DFT results

Q: What does r²SCAN+rVV10 give for the ligand transfer F* + SiHCl(CH3)2 → H* + SiFCl(CH3)2, which hands H to a top Si atom (originally bonded to 3 O and 1 F) on amorphous SiO2 with 4.1 F per nm² (1.45 nm² cell) (remark: one patch of a glass that a learned potential made; the surface is metastable, as it has a lower form)?
A: The length of the newly formed H-Si bond in the product is 1.46 Å.

Q: What does r²SCAN+rVV10 give for wurtzite GaN with Ca on 4.17% of the cation sites and Sn on 4.17% of the cation sites (stress-free, one quasi-random Ga44Ca2Sn2N48 cell) (remark: not checked against measurements)?
A: The longitudinal acoustic velocity along c (open circuit) is 7.82 km s⁻¹.

Q: What does r2SCAN give for an O atom (bonded to 3 In and 1 Zn; 3.14 Å from the defect) at an O vacancy (charge +2; the missing O was bonded to 2 In and 2 Ga; nearest metals Ga at 2.4 Å, In at 2.5 Å, Ga at 2.6 Å, In at 2.9 Å and In at 3.6 Å) in amorphous oxide with a metal composition of In:Ga:Zn = 2:3:1 (remark: not checked against measurements; a learned potential made the glass; without the cell's charged background, about 0.2 eV higher per unit of positive charge; with the core hole its sign may differ)?
A: The initial-state chemical shift of the O 1s binding energy from its mean in the defect-free film is 0.07 eV and the initial-state chemical shift of the O 1s XPS binding energy from the same atom's defect-free value is 0.26 eV.

Q: What does rev-vdW-DF2 give for Cu(C2H4) adsorbed on the Al/Cu-terminated (101) surface of θ-CuAl2?
A: The d_min(Cu–Al), adsorbate Cu to surface Al is 2.47 Å, the shortest Cu-Cu bond length at the adsorbate/surface interface is 2.57 Å, the r_max(Cu–C), adsorbate-internal bonds is 2.19 Å, the intra-adsorbate C–H bond length is 1.09 Å and the adsorbate C–C bond length is 1.37 Å.

Q: What does DD-r²SCAN give for C on Al's site in wurtzite AlN in P63mc (net spin 1 μB at charge -2 and 0 μB at charge -3, in a metastable form at charge -2) (remark: one charge is never the lowest (negative U); such values missed their lab check)?
A: The spectral width of the emission at T = 0 K (h⁺ capture, initial q = -3) is 0.62 eV.

Q: What does HSE06 ΔSCF on r²SCAN geometries give for Ba on Hf's site next to Ta on Hf's site in monoclinic HfO2 in P21/c (charge -1, atom: Ta with 7 O at 1.90 to 2.27 Å, part of the defect) (remark: such values missed their lab check, which had only other elements; the frozen core may make Ta's shifts 10 to 20% too large)?
A: The Ta 4f core-level shift with respect to Ta_Hf in the +1 charge state is -0.74 eV.

Task: estimate the ωB97X-D3(BJ) result for the gas-phase oxidative addition Rh(Me-amd)(CO)2 + PH3 → RhH(Me-amd)(PH2)(CO)2 (Me-amd: N,N'-dimethylacetamidinate).
Answer: Hirshfeld atomic charge on rhodium in reactant 1 0.22 e, length of the phosphorus–hydrogen bond that reacts in the second reactant 1.42 Å, MBO of the reacting P–H bond in reactant 2 0.98 and q_Hirshfeld(P) in reactant 2 0.02 e

Task: estimate the optB86b-vdW on r²SCAN geometries result for vacancy-assisted Mo migration in AuAl2 in No. 225 (substitutional on the Al site, paired with V_Al).
Answer: Mo magnetic moment at the saddle point 1.65 μ_B

Q: What does r²SCAN with semicore states give for a Zn atom (bonded to 4 O at 1.91 to 2.02 Å) in amorphous In-Zn oxide (In:Zn = 1:5) (defect-free, quenched sample 4) (remark: such values missed their lab check; a learned potential made the glass)?
A: The ⁶⁷Zn NMR quadrupolar coupling parameter C_Q is -21.8 MHz.

Q: What does HISS give for a near-interfacial V_O center in the SiO2 (amorphous)/β-Ga2O3(-201) stack (1.7 Å from interface 1 on the β-Ga2O3 side, 3-fold Ga-coordinated site) (remark: one site in one model; a metastable level in HSE06; a nearby site is lower; a lower state of another sort isn't counted; not converged with the cell's size; the same calculation in HSE06 missed its lab check)?
A: The (+2/+1) CTL referenced to the VBM of β-Ga2O3 is 3.75 eV.

Q: What does PBEsol on r²SCAN+rVV10 geometries give for a short-circuited VN(111)/Al0.86Sc0.14N(0001)/VN(111) capacitor with a wurtzite film and N-terminated electrodes (8 cation layers, ordered alloy whose minority cations form zigzag chains, rocksalt VN pseudomorphic to the film, single ferroelectric domain, abrupt junctions) (remark: the same calculation in HSE06 missed its lab check; an electrode reconstructed)?
A: The electron Schottky barrier height with polarization pointing away from the interface is 2.40 eV, the n-type SBH (polarization into the interface) is 2.53 eV, the hole barrier height for polarization directed away from the interface is 0.99 eV and the Schottky barrier for holes Φ_Bp (P toward the contact) is 0.86 eV.

Q: What does rev-vdW-DF2 give for the reaction MoO2Cl2(g) + 4 NH3(g) → MoN(s) + 3 H2(g) + 3/2 N2(g) + 2 HCl(g) + 2 H2O(g) (remark: this method missed its lab check, putting depositions too far uphill)?
A: The ΔE_rxn (electronic) is 2.73 eV, the ΔG_rxn (200 °C, each gas at 1 bar) is -0.02 eV, the ΔG_rxn (300 °C, each gas at 1 bar) is -0.42 eV and the ΔG_rxn (400 °C, each gas at 1 bar) is -0.83 eV.